First-principles data

| Formula | Symmetry | System | Method | Remark | Result |
|---|---|---|---|---|---|
| intermetallic Y₆MnBi₂ | P6̄2m | - | r2SCAN+rVV10 | - | volume per atom 28.8 Å³/atom |
| K₂Cu₂HfS₄ (potassium copper hafnium sulfide) | C2/m | - | DFT-r2SCAN | - | effective electron mass in the b direction 0.26 m_e; m_e* (2° from [001]) 0.73 m_e; electron effective mass m* along a direction tilted 2° from the reciprocal axis a* 2.9 m_e |
| MgCu2-type PrOs₂ | - | - | DFT-r2SCAN | - | ΔE_f -0.03 eV/atom |
| intermetallic Zr₂Ti₅Co₂Ni | P4/mbm | - | DFT-r2SCAN | - | ρ × λ (worst axis) 25.1 ×10⁻¹⁶ Ω m²; degree of transport spin polarisation -1 % |
| Rh₂Sb (rhodium antimonide) | Pnma | - | DFT-r2SCAN | - | density of states at the Fermi level with spin-orbit coupling 0.62 per eV per atom |
| C₂₆H₂₂Bi₂Br₆S₄ | P1̄ | - | r2SCAN+rVV10 | - | C45 3.6 GPa; C46 2.3 GPa; C56 8.0 GPa |
| YTa₂B₆ (yttrium tantalum boride) | P6/mmm | - | DFT-r2SCAN | - | Im ε_inter at ħω = 0.5 eV 55; Im ε_inter at ħω = 0.75 eV 31; Im ε_inter at ħω = 1 eV 22; Im ε_inter at ħω = 1.25 eV 19; Im ε_inter at ħω = 1.5 eV 15; Im ε_inter at ħω = 2 eV 15 |
| CsSrVO₄ (cesium strontium vanadium oxide) | P2₁/m | - | DFT-r2SCAN | elastically unstable | ρ 3.97 g/cm3 |
| YPd2Al9 | I41/amd | - | DFT-r2SCAN | - | Im ε_inter at ħω = 0.5 eV 144; Im ε_inter at ħω = 0.75 eV 102; Im ε_inter at ħω = 1 eV 65; Im ε_inter at ħω = 1.25 eV 48; Im ε_inter at ħω = 1.5 eV 38; Im ε_inter at ħω = 2 eV 27 |
| La₂AgIrO₆ (lanthanum silver iridium oxide) | R3̄ | - | DFT-r2SCAN | - | 4d orbital population per Ag atom (occupied states) 9.7; barycentre of the filled part of the Ag 4d band referenced to the valence band edge E_v -2.75 eV; 5d orbital population per La atom (occupied states) 1.1; barycentre of the filled part of the La 5d band referenced to the valence band edge E_v -4.00 eV; 4f orbital population per La atom (occupied states) 0.2; barycentre of the filled part of the La 4f band referenced to the valence band edge E_v -2.91 eV |
| LaYGa2O6 | Pmc21 | - | DFT-r2SCAN | - | conduction-band density-of-states effective mass 0.51 m_e; effective density of states for electrons at T = 300 K 9.2e+18 cm⁻³; gap to the next-higher conduction band 1.00 eV; hole effective mass 3.3 m_e; valence band DOS mass 3.1 m_e; 300 K effective density of valence-band states N_V 1.4e+20 cm⁻³ |
| intermetallic Y₄Ni₃Al | Pmm2 | - | DFT-r2SCAN | - | bulk modulus B 73 GPa |
| La₂YbNiPt₂Pb₃ | Amm2 | - | DFT-r2SCAN | - | distance between the nearest nickel and lead atoms 2.76 angstrom; distance between the nearest platinum and lead atoms 2.97 angstrom; distance between the nearest ytterbium and platinum atoms 3.09 angstrom; distance between the nearest lanthanum and platinum atoms 3.10 angstrom |
| La2RhAu3Sn4 | P-4m2 | - | DFT-r2SCAN | - | 5d orbital population per La atom (occupied states) 2.1; normalized first moment of the occupied La 5d projected density of states about E_F -2.31 eV; 4f orbital population per La atom (occupied states) 0.2; normalized first moment of the occupied La 4f projected density of states about E_F -1.66 eV; 4d orbital population per Rh atom (occupied states) 8.5; normalized first moment of the occupied Rh 4d projected density of states about E_F -2.02 eV |
| intermetallic Zr₂TcIr | Fm3̄m | - | DFT-r2SCAN | - | wavelength of the reflectance dip 480 nm; dip reflectivity R_dip 51 % |
| Ni₆SnSb (nickel tin antimonide) | Pmm2 | tin-119 Mössbauer spectra | DFT-r2SCAN | - | Sn isomer shift relative to CaSnO₃ or SnO₂ 1.25 mm/s; Mössbauer quadrupole splitting of tin 0.05 mm/s; V_zz(Sn) 0.48 ×10²¹ V/m²; asymmetry parameter of the electric field gradient at Sn 0.99 |
| intermetallic Pd₆Au₃Al | P2₁/m | - | DFT-r2SCAN | - | average net Bader charge per Pd atom -0.27 e; average net Bader charge per Au atom -0.12 e; average net Bader charge per Al atom 1.97 e |
| CaCrP2O7 | P-1 | - | r2SCAN+U | - | C44 30.6 GPa; C55 38.4 GPa; C66 51.4 GPa; C14 4.6 GPa; C15 -31.1 GPa; C16 -3.7 GPa |
| C₉H₁₀AgNO₂ | P2₁ | - | r2SCAN+rVV10 | - | V_zz(Ag) -22.4 ×10²¹ V/m²; asymmetry parameter of the electric field gradient at Ag 0.20; V_zz(N) -5.31 ×10²¹ V/m²; asymmetry parameter of the electric field gradient at N 0.55; magnitude of C_Q(N) 2.62 MHz; frequency of the uppermost N NQR line 2.33 MHz |
| CdHF | Fmmm | - | r2SCAN+rVV10 | - | volume per atom 13.8 Å³/atom |
| Ti₃Ni₃PdAs₄ (titanium nickel palladium arsenide) | Pm | - | DFT-r2SCAN | - | ω_p 1.03 eV; root-mean-square Fermi velocity 1.72 ×10⁵ m/s; λ × ρ_0 85.5 ×10⁻¹⁶ Ω m²; lowest Drude plasma frequency 0.84 eV; Drude plasma energy (maximum over directions) 1.13 eV; ρ × λ (best axis) 65.7 ×10⁻¹⁶ Ω m² |
| V₂Au₃Sb₄ (vanadium gold antimonide) | P6₃/mmc | - | DFT-r2SCAN | - | density of states at the Fermi level 0.38 per eV per atom |
| intermetallic FeRh₂Ir₉ | P4/mmm | - | DFT-r2SCAN | - | magnetic moment per atom 0.00 μB per atom |
| La(SeO₄)Cl | C2/m | - | r2SCAN shifted to the HSE06 gap | - | static index of refraction (electronic only) 1.77; optical dielectric constant 3.12; index of refraction at 589 nm 1.79; static electronic birefringence 0.108; 589 nm birefringence 0.117; V_d 43 |
| intermetallic Ti₃In₅ | Pmmm | - | DFT-r2SCAN | - | shear modulus μ 50.0 GPa; Young's modulus 125 GPa; Poisson's ratio ν 0.25; ρ 7.42 g/cm3; bulk modulus (K) 84.9 GPa; A_U 0.15 |
| CaMg3Pd4 | P4/mmm | - | DFT-r2SCAN | - | absorption cross section per unit volume of a small sphere in water from 400 to 700 nm 32 μm²/μm³; absorption cross section per unit volume of a small sphere in water from 700 to 1350 nm 3.5 μm²/μm³ |
| intermetallic ScTiNiCu | F4̄3m | - | DFT-r2SCAN | - | average Bader volume of Sc 10.4 Å^3; average Bader volume of Ti 11.5 Å^3; average Bader volume of Ni 19.7 Å^3; average Bader volume of Cu 18.4 Å^3 |
| intermetallic Y₃In₂Ga₂ | C2/m | - | DFT-r2SCAN | - | volume magnetization μ_0M 0.032 T; spin polarisation P(E_F) -16 % |
| BaGdAuTe₃ (barium gadolinium gold telluride) | Cmcm | - | r2SCAN+rVV10 | - | max. atomic-sphere spin moment m_s 7.02 Bohr magnetons; average spin splitting in the highest 1 eV of occupied states 0.012 eV; mean spin-splitting energy over the first 1 eV of the unoccupied bands 0.005 eV; energy of the lowest competing magnetic order relative to the lowest altermagnetic order 0.0 meV per magnetic atom |
| intermetallic Y₃Al₄ | Cmcm | - | DFT-r2SCAN | - | Im ε_inter at ħω = 0.5 eV 96; Im ε_inter at ħω = 0.75 eV 46; Im ε_inter at ħω = 1 eV 32; Im ε_inter at ħω = 1.25 eV 22; Im ε_inter at ħω = 1.5 eV 17; Im ε_inter at ħω = 2 eV 15 |
| KBaRhH6 | F-43m | - | r2SCAN shifted to the HSE06 gap | - | energy at which direct absorption first reaches 10 per micrometre 4.84 eV; α at 589 nm (direct transitions only) 0.00 per μm; ideal PCE at 0.5 μm absorber thickness (direct transitions only) 0.0 % |
| BiAsSe₃ | R3m | - | r2SCAN+rVV10 shifted to the HSE06 gap | - | calculated absorption edge offset above E_g 0.17 eV; energy at which direct absorption first reaches 10 per micrometre 1.57 eV; α at 589 nm (direct transitions only) 39 per μm; ideal PCE at 0.5 μm absorber thickness (direct transitions only) 23.1 % |